Calculated properties

formula  space group  case  method  remark  result
BaAgScS3  Pnma  self-trapped electron  r2SCAN  no self-trapped carrier was found  E_ST 0.00 eV
petedunnite (ZnCaSi2O6)  -  self-localized hole  r2SCAN  -  E_ST 0.58 eV; energy level above the valence band maximum 1.46 eV; strain energy of the distorted lattice 0.88 eV; barrier height for site-to-site hopping 0.05 eV
trigonal GaHgTlF6  #149  self-localized electron  r2SCAN  -  E_ST 1.05 eV; level depth from the CBM (E_CBM − E) 2.69 eV; strain energy of the distorted lattice 1.64 eV
monoclinic Na3SiSe4  #14  self-localized electron  r2SCAN+rVV10  -  E_ST 1.06 eV; level depth from the CBM (E_CBM − E) 1.97 eV; strain energy of the distorted lattice 0.91 eV; barrier height for site-to-site hopping 0.49 eV